Calculated properties

Ga2ScAlO6 in R3 by GGA-PBEsol (remark: doubtful) -> directional harmonic mean hole mass ⟨1/m_h*⟩⁻¹ 1.868 m0
In4Ga6ScAlN12 in Cm by LDA (remark: doubtful) -> directional harmonic mean hole mass ⟨1/m_h*⟩⁻¹ 0.332 m0
Sn4Ge8Se3STe8 in P3m1 by GGA-PBE -> directional harmonic mean hole mass ⟨1/m_h*⟩⁻¹ 0.147 m0, excess enthalpy over a mechanical mixture of P3m1 SnGe2SeTe2 and P3m1 SnGe2STe2 0.128 meV/atom
In5GaAl4P10 in Pm by TPSS -> directional harmonic mean hole mass ⟨1/m_h*⟩⁻¹ 0.267 m0
ordered Sn2.5Ge0.5N4 in Pm by LDA (remark: doubtful: the gap is so narrow that the bands may be inverted) -> directional harmonic mean hole mass ⟨1/m_h*⟩⁻¹ 2.141 m0
TeSe5 in C2 by GGA-PBE -> directional harmonic mean hole mass ⟨1/m_h*⟩⁻¹ 0.328 m0, polycrystalline shear modulus in the Voigt-Reuss-Hill approximation 8.23 GPa, Young's modulus (Voigt–Reuss–Hill average) 20.21 GPa, highest phonon frequency at q = 0 for the cell used in the calculation 219.9 1/cm, Hill-averaged Poisson ratio 0.228, longitudinal wave velocity of the polycrystalline aggregate 2.181 km/s
ordered WS0.5Se1.5 in Pmc21 by optB88-vdW -> directional harmonic mean hole mass ⟨1/m_h*⟩⁻¹ 0.824 m0
ordered Ba0.75Sr0.25F2 in Pm-3m by LDA -> directional harmonic mean hole mass ⟨1/m_h*⟩⁻¹ 2.898 m0, polycrystalline shear modulus in the Voigt-Reuss-Hill approximation 30.53 GPa, Young's modulus (Voigt–Reuss–Hill average) 81.15 GPa, highest phonon frequency at q = 0 for the cell used in the calculation 346.2 1/cm, Hill-averaged Poisson ratio 0.329, longitudinal wave velocity of the polycrystalline aggregate 4.843 km/s
SnPb3I8 in P-3m1 by PBE+D3(BJ) (remark: doubtful) -> directional harmonic mean hole mass ⟨1/m_h*⟩⁻¹ 0.734 m0
Sr2HfTiO6 in I4/m by GGA-PBE (remark: doubtful) -> directional harmonic mean hole mass ⟨1/m_h*⟩⁻¹ 1.871 m0
MgZn3Ge2Si2N8 in P1 by GGA-PBEsol (remark: doubtful) -> directional harmonic mean hole mass ⟨1/m_h*⟩⁻¹ 0.765 m0
rock-salt LiBr in Fm-3m by GGA-PBEsol -> directional harmonic mean hole mass ⟨1/m_h*⟩⁻¹ 1.086 m0